| Compound | Case | Method | Remark | Oxygen 1s initial-state core-level shift (CLS) in binding energy with respect to the pristine crystal, for the one atom with the lower value among 2 inequivalent types 1.8 Å from the center of the defect [eV] | Initial-state O 1s core-level shift (CLS, binding-energy scale) from pristine bulk for one atom in the shell 1.8 Å from the defect center, higher in value of the shell's 2 site classes [eV] | Oxygen 1s initial-state core-level shift (CLS) in binding energy with respect to the pristine crystal, for the one atom with the lower value among 2 inequivalent types 1.9 Å from the center of the defect [eV] | Initial-state O 1s core-level shift (CLS, binding-energy scale) from pristine bulk for one atom in the shell 1.9 Å from the defect center, higher in value of the shell's 2 site classes [eV] | Defect-induced change in the 1s binding energy of one oxygen atom 2.0 Å from the center of the defect (initial-state model, relative to the perfect crystal) [eV] | Defect-induced change in the 1s binding energy of one oxygen atom 2.2 Å from the center of the defect (initial-state model, relative to the perfect crystal) [eV] |
|---|---|---|---|---|---|---|---|---|---|
| monoclinic ZrO$_2$ | point defect Tc$_\text{Zr}$, charge +3 | r2SCAN | such values missed their lab check | 2.36 | 2.80 | 1.81 | 2.06 | 1.42 | 0.96 |